Simulation summary

Crystal  Case  Functional  Remark  Result
cleavage of the Si-N bond in Si(NH2)2(OH)-NH2 (Si3N4 cluster model) by aqueous HF in the presence of HCl  3 more waters included explicitly, 1 mol dm⁻³ etchant with its components already associated, proceeds associatively  ωB97M-V/C-PCM//B3LYP-D4  this method missed its lab check; the change with temperature is unreliable; ωB97M-V's Si-N barriers are far below those from measured etch rates  log10 of the pseudo-first-order Eyring rate constant per bond in s⁻¹ at 80 °C and 1 mol/L preassociated etchant 9.1
the aqueous oxidation of the Si-Si bond of SiH(SiH3)2-SiH3 (a cluster model of silicon) by HO2⁻  2 further explicit waters, etchant at 1 mol/L, multistep oxidation  DLPNO-CCSD(T)/CBS//B3LYP-D4 plus ωB97M-V/SMD solvation  this method missed its lab check; the change with temperature is unreliable  common logarithm of the transition-state theory (TST) rate per bond per second in 1 molar etchant at 80 °C 4.4
the aqueous oxidation of the Ge-Ge bond of Ge(OH)F2-GeH3 (a cluster model of germanium) by HO2⁻  3 further explicit waters, etchant at 1 mol/L, multistep oxidation  LC-ωPBE-D3(BJ)/SMD//B3LYP-D4  this method missed its lab check; the change with temperature is unreliable; B3LYP-D4 and ωB97M-V disagree, so the saddle may be misplaced; ωB97M-V's barriers for Ge and SiGe are far above those from measured etch rates  common logarithm of the transition-state theory (TST) rate per bond per second in 1 molar etchant at 80 °C -6.3
breaking of the Mo-O bond in a cluster model of MoO3, MoO2(OH)-OMoO2OH, on reaction with H3PO4 in the aqueous phase  plus 4 explicit H2O, etchant conc. 1 M, route beginning with attachment of the incoming group to the metal  LC-ωPBE-D3(BJ)/SMD//B3LYP-D4  this method missed its lab check; the change with temperature is unreliable; the metal has fewer neighbors than in many solids, so may react far more easily than its film; the metal may hold too few waters; ωB97M-V's barriers on metals are below measured ones; forms with a further bridge, which can be much lower, were left out  common logarithm of the transition-state theory (TST) rate per bond per second in 1 molar etchant at 80 °C 6.4; common logarithm of the transition-state theory (TST) rate per bond per second in 1 molar etchant at 160 °C 7.0
the aqueous cleavage of the Ge-O bond of Ge(OH)3-OSiH3 (a cluster model of SiGe's oxide) by acid hydrolysis with H3O⁺  6 further explicit waters, etchant at 1 mol/L, associative path  LC-ωPBE-D3(BJ)/SMD//B3LYP-D4  this method missed its lab check; the change with temperature is unreliable; probably too high, as the hydronium must stay beside the bond  common logarithm of the transition-state theory (TST) rate per bond per second in 1 molar etchant at 80 °C 3.5; common logarithm of the transition-state theory (TST) rate per bond per second in 1 molar etchant at 160 °C 3.2
aqueous cleavage of the Zn-O bond of Zn(OH)(H2O)2-OSn(OH)3 (a cluster model of an oxide of In, Ga, Zn or Sn, such as IGZO or ITO) by H2O2 (keeping its O-O bond)  plus 3 explicit H2O, etchant conc. 1 M, route beginning with attachment of the incoming group to the metal  ωB97M-V/C-PCM//B3LYP-D4  this method missed its lab check; the change with temperature is unreliable; the metal has fewer neighbors than in many solids, so may react far more easily than its film; the metal may hold too few waters; ωB97M-V's barriers on metals are below measured ones; forms with a further bridge, which can be much lower, were left out  common logarithm of the transition-state theory (TST) rate per bond per second in 1 molar etchant at 80 °C 7.0
Si-C bond rupture in the SiF3-CH2NH2 model cluster by F⁻(aq), representing a pristine or plasma-processed low-k film  3 additional explicit water molecules, 1 M etchant, associative mechanism  r2SCAN-D4/SMD//B3LYP-D4  this method missed its lab check; the change with temperature is unreliable  common logarithm of the transition-state theory (TST) rate per bond per second in 1 molar etchant at 80 °C -3.2
aqueous cleavage of the Si-O bond of SiF-O at a corner of the cube Si8O12, whose other corners bear H (a cluster model of SiO2) by acid hydrolysis with H3O⁺  3 additional explicit water molecules, 1 M etchant, associative mechanism  r2SCAN-D4/SMD//B3LYP-D4  this method missed its lab check; the change with temperature is unreliable; probably too high, as the hydronium must stay beside the bond  common logarithm of the transition-state theory (TST) rate per bond per second in 1 molar etchant at 80 °C -4.0; common logarithm of the transition-state theory (TST) rate per bond per second in 1 molar etchant at 160 °C -2.8
the aqueous cleavage of the Sn-O bond of Sn(OH)-OSnOH (a cluster model of SnO) by OH⁻  3 further explicit waters, etchant at 1 mol/L, hydrolysis  ωB97M-V/C-PCM//B3LYP-D4  this method missed its lab check; the change with temperature is unreliable; rough, as its top isn't a saddle; the metal has fewer neighbors than in many solids, so may react far more easily than its film; the metal may hold too few waters; ωB97M-V's barriers on metals are below measured ones; forms with a further bridge, which can be much lower, were left out  common logarithm of the transition-state theory (TST) rate per bond per second in 1 molar etchant at 80 °C 7.3